Ca2CuO2I2 in P4/mnc | r2SCAN+U+rVV10 | density ρ: 4.56 g/cm3 | ΔE vs. competing phases: 22 meV per atom
Ir₂Zr₂Pr in I4/mmm, No. 139 | DFT-r2SCAN | K0: 136 GPa